Simulation summary

Formula; Space group; Case; Theory; Result; experimental value
orthorhombic Zn2Cd5Ba; Immm, No. 71; -; r2SCAN; "D_calc 7.26 g/cm³; decomposition energy (negative if stable) 37 meV/atom; atomisation energy per atom 1.50 eV per atom; DOS at the Fermi level 0.44 per eV per atom"; -
hexagonal GaZnCa; P-6m2, No. 187; -; PBEsol; "D_calc 4.75 g/cm³; DOS at the Fermi level 0.37 per eV per atom"; -
hexagonal AlCuLi; P6_3/mmc, No. 194; wavelength: 250, thickness: 10; PBEsol; "lowest plasma energy Ep over electric-field directions 6.78 eV; ratio of the two largest principal plasma energies (smaller/larger) 0.93; optical reflectance for 250 nm light 68 %; −Re(ε)/Im(ε) at a wavelength of 250 nm 1.64; lightness L* 82; color coordinate a* 5"; -
tetragonal WLi4O5; I4, No. 79; -; HSE06; V/N 8.9 Å³ per atom; -
tetragonal ZnBaGeF; P4/nmm, No. 129; -; r2SCAN+rVV10; E_f -1.79 eV per atom; -
cubic MgLiSb; F-43m, No. 216; -; r2SCAN; "D_calc 3.99 g/cm³; atomisation energy per atom 2.39 eV per atom; DOS at the Fermi level 0.172 per eV per atom"; -
rhombohedral Ga2CaN2; R-3m, No. 166; -; r2SCAN; electron effective mass m* 0.21 m_0; -
rhombohedral Bi2LiK4; R-3m, No. 166; -; PBE; total magnetic moment per atom 0.00 μ_B/atom; -
CaNiO3; R-3c; -; r2SCAN; "D_calc 4.85 g/cm³; decomposition energy (negative if stable) 118 meV/atom; atomisation energy per atom 4.86 eV per atom"; -
rhombohedral Cu3NaTe2; R-3m, No. 166; -; r2SCAN; "D_calc 6.29 g/cm³; decomposition energy (negative if stable) 59 meV/atom; atomisation energy per atom 3.17 eV per atom"; -
monoclinic HgAg2SiSe4; Pc, No. 7; -; r2SCAN+rVV10, averaged at 300 K; avg. mh* 0.78 m_0; -
zircon-type NbBO4; -; -; PBEsol, fully quasi-harmonic; direction-averaged CLTE (PBEsol, full QHA, T = 300 K) 3.3 ppm/°C; -
tetragonal ThAsN; P4/nmm, No. 129; -; r2SCAN+rVV10; "solar absorptance of a flat surface 41 %; −Re(ε)/Im(ε) at a wavelength of 633 nm 1.57; optical reflectance for 633 nm light 66 %"; -
hexagonal BaOHCl; P6_3mc, No. 186; -; r2SCAN+rVV10; computed minimum direct band gap 5.47 eV; -
trigonal Be2RbF5; P321, No. 150; -; r2SCAN+rVV10; "minimum optical vibrational frequency 26 cm-1; highest Γ-point phonon frequency including LO–TO splitting 1045 cm-1; summed width of the hyperbolic frequency windows 339 cm-1; wavenumber of the lowest infrared-active vibration 75 cm-1"; -
Mg2Ir3Si; P63/mmc; -; r2SCAN; "hyperbolic window width ΔE 0.00 eV; CIE 1976 a,b chroma 5; lightness L* 80; color coordinate a* -1; CIELAB yellow-blue coordinate b* 5; lowest plasma energy Ep over electric-field directions 3.34 eV"; -
layered perovskite TiSr2O4; -; -; r2SCAN with independent particles and HSE06's gap, at 589 nm; "birefringence at 589 nm (if below the direct band gap) 0.032; refractive index n at 589 nm (below the direct band gap) 2.11"; -
hexagonal ZnCsAs; P6_3/mmc, No. 194; -; r2SCAN+rVV10; "D_calc 5.03 g/cm³; decomposition energy (negative if stable) -74 meV/atom; atomisation energy per atom 2.41 eV per atom"; -
Os2PtBe; P3m1; no spin; r2SCAN; E_f -0.15 eV per atom; -
trigonal Ge2TeCl2; P-3m1, No. 164; -; r2SCAN+rVV10; V/N 25.9 Å³ per atom; -
KSrBi2O6; I-42m; -; r2SCAN; "lowest plasma energy Ep over electric-field directions 3.40 eV; solar absorptance of a flat surface 63 %"; -
tetragonal SnCs2Cl4; I4/mmm, No. 139; -; r2SCAN+rVV10; computed EP at the smallest direct gap 3.66 eV; -
trigonal Pt2AcSrSb2; P-3m1, No. 164; -; r2SCAN; intrinsic resistivity at 300 K 24.8 micro-ohm cm; -
2H-CrCuO2; -; -; r2SCAN+U; "minimum splitting between the top two valence bands near the VBM 0.00 eV; hole effective mass in the lightest direction 2.69 m_0; hole effective mass in the heaviest direction 15.16 m_0; VB1–VB2 splitting at the VBM 0.00 eV; splitting between the spin-up and spin-down conduction band minima 0.00 eV; abs(Ev↑ − Ev↓) 0.00 eV"; -
CaNiC; P42/mmc; -; r2SCAN; computed minimum direct band gap 0.19 eV; -
rhombohedral ordered K0.5Na0.5BO2; R3, No. 146; -; r2SCAN; V/N 12.5 Å³ per atom; -
orthorhombic AuNaS; Cmcm, No. 63; -; HSE06; "computed minimum direct band gap 3.22 eV; computed fundamental gap including spin–orbit effects 2.85 eV"; -
monoclinic Cd3MgNaP3; Cm, No. 8; -; r2SCAN; "electron DOS mass 0.09 m_0; effective electron mass mn* in the direction of lowest mass 0.08 m_0; largest principal value of the conduction-band effective mass tensor 0.11 m_0; vertical energy gap from the conduction band edge to the next band up 1.58 eV; hole DOS mass 0.72 m_0; hole effective mass in the lightest direction 0.15 m_0"; -
K2PdBr6; I4/m; -; r2SCAN+rVV10; "D_calc 4.21 g/cm³; atomisation energy per atom 2.80 eV per atom"; -
trigonal Cd2Hf3B4; P-3m1, No. 164; -; r2SCAN+rVV10; total magnetic moment per atom 0.00 μ_B/atom; -
Hg3HfSe2F6; P-3m1; -; r2SCAN+D4; "D_calc 7.03 g/cm³; decomposition energy (negative if stable) 103 meV/atom"; -
zinc-blende CuI; -; -; HSE06; "computed minimum direct band gap 2.60 eV; D_calc 5.59 g/cm³; decomposition energy (negative if stable) -74 meV/atom"; band gap 2.94 eV (300 K, direct), density 5.68 g/cm³ (marshite, γ, sphalerite type)